Calculated properties

Compound	Space group	Case	Theory	Remark	Result
(10-10) hexagonal Y<sub>3</sub>PdIn<sub>2</sub>Al<sub>3</sub> surface	P-62m	6.2 Å thick layer	PET-OMat-S (machine-learned potential)	-	surface energy 1.0 J/m2
orthorhombic CMoN2Nb3(100) surface	#71	8.7 Å slab	r2SCAN	-	density of states within about 0.2 eV of the Fermi level 0.480 states/eV per atom
cubic Ti<sub>7</sub>GaN<sub>2</sub>	Fm-3m	H<sub>N</sub>, 1/8 substitution	HSE06	doubtful: it includes the strain energy of another functional's geometry	substitution energy 3.3 eV
hexagonal ordered Ga<sub>0.75</sub>Al<sub>0.25</sub>Se	P6<sub>3</sub>mc	V<sub>Ga</sub><sup>0</sup> (site 2 of 3), relative to the pure elements, supercell of 48 atoms	HSE06+D3(BJ)	doubtful: it includes the strain energy of another functional's geometry	formation energy 3.4 eV
(010) orthorhombic ZrTi<sub>2</sub>WN<sub>2</sub> surface	Amm2	6.9 Å thick layer	r2SCAN	-	surface energy 2.2 J/m2
(110) tetragonal V<sub>4</sub>Mo<sub>4</sub>Cr surface	I4/mmm	12.8 Å thick layer	HSE06	-	work function 4.7 eV
(010) monoclinic BaAuSbTe<sub>3</sub> surface	P2<sub>1</sub>/m	6.7 Å thick layer	r2SCAN	-	ionization energy 4.4 eV
trigonal SbS	P-3m1	-	M05-2X	-	calculated widest gap near the Fermi level 1.475 eV; calculated gap between filled and empty levels 1.475 eV
triclinic Ag<sub>4</sub>AlGa<sub>3</sub>Se<sub>8</sub>	P1	-	PET-OMAD-S (machine-learned potential)	-	volume 24 Å³/atom
orthorhombic CaPbTi<sub>2</sub>O<sub>6</sub>	Amm2	Ti<sub>Ca</sub><sup>0</sup>, supercell of 40 atoms	PBEsol+DMFT	-	largest lasting moment of a d shell in the paramagnet 0.991 μB; largest instantaneous moment of a d shell 1.372 μB
cubic Ti<sub>2</sub>Co<sub>6</sub>B	Fm-3m	-	PET-OMat-S (machine-learned potential)	-	formation energy -0.4 eV/atom
Mg4Zn2Cd2TeSSe6	Cm, monoclinic	-	PBEsol	-	volume 26 Å³/atom